compound & space group & case & theory & result \\
\hline
SnTiBa2O6 & P4/mmm, no. 123 & on the lattice of Pb2TiSnO6 & DFT (PBEsol) & average nearest-neighbour interatomic distance 2.136 Å; mean Ba-site bond distance (CN = 12) 2.830 Å \\
Bi2CoTe4 & - & two-dimensional structure & DFT (PBEsol) & average nearest-neighbour interatomic distance 2.847 Å; z_max − z_min of the atomic positions 10.68 Å; unit cell dimension a 4.089 Å; mean Co-site bond distance (CN = 6) 2.653 Å \\
ordered Cd0.875Zn0.125S & P3m1, no. 156 & on the lattice of Cd7ZnSe8 & DFT (PBEsol) & average nearest-neighbour interatomic distance 2.591 Å; mean S-site bond distance (CN = 4) 2.615 Å \\
MnTe & P63/mmc, no. 194 & +2.25% shear strain between [0001] and [11-20] & DFT (PBEsol) & average nearest-neighbour interatomic distance 2.757 Å; d_min(Mn–first shell) 2.757 Å; distance from Mn to its farthest first-shell neighbor 3.119 Å \\
TiMo3Fe8 & P3m1 & -1.5% uniaxial strain along [0001], other dimensions held & DFT-LDA & average nearest-neighbour interatomic distance 2.373 Å; d_min(Mo–first shell) 2.651 Å; distance from Mo to its farthest first-shell neighbor 2.832 Å \\
Fe2CoPd2Ni & Amm2 & +3% uniaxial strain along [010], other dimensions held & DFT (PBE) & average nearest-neighbour interatomic distance 2.594 Å; d_min(Fe–first shell) 2.576 Å; distance from Fe to its farthest first-shell neighbor 2.735 Å \\
InSc6N7 & C2/m, no. 12 & +6.75% shear strain between [010] and [100] & DFT (PBE) & average nearest-neighbour interatomic distance 2.213 Å; d_min(In–first shell) 2.268 Å; distance from In to its farthest first-shell neighbor 2.363 Å \\
ReTe2 & - & two-dimensional structure & DFT (PBE) & average nearest-neighbour interatomic distance 2.705 Å; z_max − z_min of the atomic positions 3.302 Å; unit cell dimension a 3.711 Å; mean Re-site bond distance (CN = 6) 2.705 Å \\
ordered Hf0.5Zr0.5O2 & Cm, no. 8 & on the lattice of HfTiO4 & DFT (PBEsol) & average nearest-neighbour interatomic distance 1.947 Å; average distance from the Zr site to its first coordination shell 2.026 Å \\
ZrTiSi2O8 & I-4m2, no. 119 & on the lattice of HfZrSi2O8 & DFT (PBE) & average nearest-neighbour interatomic distance 1.733 Å; mean Ti-site bond distance (CN = 8) 2.175 Å \\
NbSSe & P-6m2 & +1.5% biaxial strain in the (0001) plane, other dimensions held & PBE+D3(BJ) & average nearest-neighbour interatomic distance 2.539 Å; d_min(Se–first shell) 2.591 Å; distance from Se to its farthest first-shell neighbor 2.592 Å \\
BaSiS2F2 & Pmn21, no. 31 & on the lattice of PbSiS2F2 & rev-vdW-DF2 & average nearest-neighbour interatomic distance 2.026 Å; mean Ba-site bond distance (CN = 7) 2.949 Å \\